Crystal & Symmetry & Case & Theory & Remark & Result \\
\hline
SrRu$_2$P$_2$ & I4/mmm & Ru-site Ir, site fraction 1/10 & r2SCAN-L & - & density of states within about 0.4 eV of the Fermi energy 0.330 states/eV per atom \\
AgCuZnGeTe$_4$ & I-4 & - & r²SCAN & - & cell length a 6.132 Å; c-axis lattice parameter 12.28 Å \\
CaLaGeSn & C2 & - & GGA-PBEsol & - & density of states within about 0.4 eV of the Fermi energy 0.604 states/eV per atom \\
PdAu & R-3m & Au-site Ag, site fraction 1/16 & r²SCAN & doubtful & substitution energy E$_{sub}$ -0.10 eV \\
Sc4Ir3Ag & R-3m & - & GGA-PBEsol & - & mean atomic volume 16.9 Å3/atom \\
Pb$_2$CdSe$_2$Te & Immm & (010) face, 6.1 Å thick layer & r²SCAN & - & mean NN distance 2.832 Å; distance between the top and bottom atomic planes of the slab 4.342 Å; smallest interatomic separation 2.809 Å \\
CsHgFCl$_2$ & P2$_1$/m & (010) face, 11.2 Å thick layer & LDA & - & theoretical smallest valence-to-conduction band gap at the same k-point 2.622 eV \\
BaPt$_4$In$_6$ & I-42m & (001) face, 10.0 Å thick layer & r²SCAN & - & mean NN distance 2.727 Å; distance between the top and bottom atomic planes of the slab 9.195 Å; smallest interatomic separation 2.604 Å \\